First-principles data

Calculations on Ag₃NbTe₄ [P4̄3m] with r2SCAN and r2SCAN+rVV10 (remark: signs depend on the cell's orientation) yield a r41 Pockels coefficient of 0.43 pm/V.

With r2SCAN, we obtain for SrGe₃S₄ [Pm] (remark: signs depend on the cell's orientation) a r33 Pockels coefficient of 9.34 pm/V, a r62 Pockels coefficient of -4.77 pm/V, a r23 Pockels coefficient of -4.39 pm/V, a r53 Pockels coefficient of -3.91 pm/V, a r31 Pockels coefficient of -2.65 pm/V and a r51 Pockels coefficient of 1.38 pm/V.

With r2SCAN and r2SCAN+rVV10, we obtain for MgSe [R3m] (remark: signs depend on the cell's orientation) a r33 Pockels coefficient of 0.61 pm/V, a r13 Pockels coefficient of -0.06 pm/V, a r22 Pockels coefficient of -0.03 pm/V and a r51 Pockels coefficient of -0.01 pm/V.

Calculations on BaTiGe3O9 [P-6c2] with r2SCAN (remark: signs depend on the cell's orientation) yield a r22 Pockels coefficient of -1.35 pm/V.

With r2SCAN and r2SCAN+rVV10, we obtain for Ga₇Te₁₀ [R32] (remark: signs depend on the cell's orientation) a r11 Pockels coefficient of 1.92 pm/V and a r41 Pockels coefficient of 0.29 pm/V.

Calculations on monoclinic Ga₂Se₃ with r2SCAN (remark: signs depend on the cell's orientation) yield a r33 Pockels coefficient of -8.10 pm/V, a r21 Pockels coefficient of -3.86 pm/V, a r62 Pockels coefficient of -3.74 pm/V, a r23 Pockels coefficient of 3.61 pm/V, a r11 Pockels coefficient of 3.12 pm/V and a r42 Pockels coefficient of 2.91 pm/V.

Calculations on Cu₂InAlSe₃S [P1] with r2SCAN (remark: signs depend on the cell's orientation) yield a r33 Pockels coefficient of 0.29 pm/V, a r32 Pockels coefficient of 0.28 pm/V, a r21 Pockels coefficient of -0.21 pm/V, a r62 Pockels coefficient of -0.20 pm/V, a r12 Pockels coefficient of -0.17 pm/V and a r61 Pockels coefficient of -0.05 pm/V.

Calculations on YInV₂O₈ [I4̄m2] with r2SCAN (remark: signs depend on the cell's orientation) yield a r13 Pockels coefficient of 1.29 pm/V and a r51 Pockels coefficient of -0.27 pm/V.

With r2SCAN, we obtain for IrSi₃P₂ [P1] (remark: signs depend on the cell's orientation) a r33 Pockels coefficient of 1.66 pm/V, a r53 Pockels coefficient of 0.75 pm/V, a r12 Pockels coefficient of 0.71 pm/V, a r31 Pockels coefficient of 0.63 pm/V, a r61 Pockels coefficient of 0.54 pm/V and a r11 Pockels coefficient of -0.51 pm/V.

With r2SCAN and r2SCAN+rVV10, we obtain for Sn₂SeS [Pmn2₁] (remark: signs depend on the cell's orientation) a r33 Pockels coefficient of -3.75 pm/V, a r51 Pockels coefficient of -2.36 pm/V, a r13 Pockels coefficient of -2.20 pm/V, a r23 Pockels coefficient of 0.76 pm/V and a r42 Pockels coefficient of -0.76 pm/V.

With r2SCAN, we obtain for BaSbAsO₆ [P312] (remark: signs depend on the cell's orientation) a r22 Pockels coefficient of -0.56 pm/V and a r41 Pockels coefficient of 0.01 pm/V.

With r2SCAN and r2SCAN+rVV10, we obtain for MgCdSe₂ [I4̄2d] (remark: signs depend on the cell's orientation) a r63 Pockels coefficient of -2.54 pm/V and a r41 Pockels coefficient of -2.22 pm/V.